Computed values

## monoclinic CdCu₂SiTeSe₃ (Cm, #8)
r2SCAN results
atomic volume: 23.7 A^3/atom

## monoclinic Cd₂HgTe₃ (Cc, #9)
r2SCAN+rVV10 results
shear modulus G: 13 GPa
Young's modulus of elasticity: 37 GPa

## cubic Ga₈As₇N (F4̄3m, #216), (110) face
the study of adsorption in HSE06+D4 (starting from r2SCAN's structures) results
oxygen adsorption energy E_ads at the HSE06-D4 level: 0.59 eV

## orthorhombic Co₅MgY₁₂ (Immm, #71)
r2SCAN results
atomic volume: 25.3 A^3/atom

## orthorhombic GaNb₃N (Cmcm, #63)
r2SCAN results
ΔEf: -0.81 eV/atom

## tetragonal RhTa₈ (I4/mmm, #139)
r2SCAN results
B0: 216 GPa

## anti-Ruddlesden–Popper Ca₄As₂O (I4/mmm, #139)
r2SCAN results
atomic volume: 22.6 A^3/atom

## LiBiS2 (R-3m), (10-14) surface, atoms: as cut
band alignment in G0W0 (on r2SCAN's bands) results
G0W0 ionization potential: 5.63 eV
E_vac − E_CBM (G_0W_0): 3.46 eV

## monoclinic Zr₈Al₄Fe₃Ca₁₂SbSi₄O₄₈ (C2, #5)
r2SCAN+U results
atomic volume: 12.5 A^3/atom

## monoclinic ordered In₀.₇₅Al₀.₂₅N (Cm, #8), interstitial Mn (Mnᵢ)
r2SCAN results
relaxation volume of one Mn interstitial: 20.7 Å3
change in total cell magnetisation on addition of one manganese atom: 4.05 μB

## tetragonal TlBe₂Hf₂ (P4/mbm, #127)
r2SCAN results
crystal density: 11.88 g/cm3
cohesive energy: 4.65 eV/atom
electronic DOS g(EF): 0.288 per eV per atom

## monoclinic Nb₁₂GaBi₃O₃₆ (Cm, #8)
r2SCANh results
atomic volume: 12.8 A^3/atom

## cubic Pt₇Ru (Fm3̄m, #225)
r2SCAN results
highest magnetic moment on any atom: 1.81 μB
magnetisation μ0M: 0.00 T
unsigned degree of spin polarisation at EF: 0.00 %

## cubic SnHg₃Ca (Pm3̄m, #221)
r2SCAN results
ΔEf: -0.32 eV/atom

## trigonal GaCoMn (P3̄m1, #164)
r2SCAN results
B0: 129 GPa

## cubic CaTiO3 (Pm-3m)
r2SCAN results
remark: no self-trapped carrier was found
self-trapping energy of the electron polaron: 0.00 eV